Calculated properties

Calculations on atomic Cl adsorbed on dried amorphous SiO2, with strained, exposed Si and 1.4 free OH per nm² (coverage 0.69 per nm²) with r2SCAN+rVV10 (remark: one small patch, and a learned potential made the glass; the surface is metastable, as it has a lower form) yield a shortest Cl(adsorbate)-Si(surface) bond length of 2.06 angstrom.
Calculations on the dissociation of adsorbed NBN into adsorbed BN and N on Ru(0001) with harmonic transition-state theory on r2SCAN+rVV10//rev-vdW-DF2 (remark: the same calculation in rev-vdW-DF2 missed its lab check on barriers) yield a log10 of the forward rate coefficient in s⁻¹ at 200 °C of -0.1, a log10 of the forward rate coefficient in s⁻¹ at 300 °C of 2.2, a log10 of the forward rate coefficient in s⁻¹ at 400 °C of 3.9 and a common logarithm of the rate constant of the back reaction in s⁻¹ per site, at 300 °C and unit coverages of -2.0.
With HSE06 ΔSCF on r2SCAN geometries, we obtain for an O atom (of a hydroxyl; neighbours In at 2.15 Å (which has 5 O), In at 2.19 Å (6 O); H at 0.972 Å; 0.97 Å from the defect) at interstitial H (charge +1; as a hydroxyl; nearest metals Zn at 2.6 Å, In at 2.6 Å, In at 2.7 Å, Ga at 3.4 Å and Ga at 3.4 Å) in amorphous InGaZnO4 (cooled at 270 K/ps) (remark: a learned potential made the glass; without the cell's charged background, about 0.2 eV higher per unit of positive charge) a ΔBE(O 1s) relative to the O mean in the defect-free film of 1.78 eV.
With r2SCAN on HSE06 geometries, we obtain for O-site F (F_{O}) in polar orthorhombic hafnium oxide [Pca2_1] (0 charge state, spin-1/2, at the O site with 3 Hf neighbors at an average distance of 2.10 Å, near-C1 symmetry) (remark: this charge is never the stable one; the electron may be partly the host's own) a total net spin on fluorine atoms of 0.01 electrons, a total net spin on hafnium atoms of 0.65 electrons and a total net spin on oxygen atoms of 0.35 electrons.